Simulation summary

thortveitite-type Sc2Ge2O7, vanadium incorporated on the Ge sublattice, 25% V doping | DFT (PBEsol) | total spin moment per cell 1 μ_B | maximum spin magnetic moment on a single atom 0.746 μ_B
MnCuBr6 (#12), Fe_{Cu}, substitution level 1/4 | HSE06 hybrid DFT | total spin moment per cell 21 μ_B | maximum spin magnetic moment on a single atom 3.991 μ_B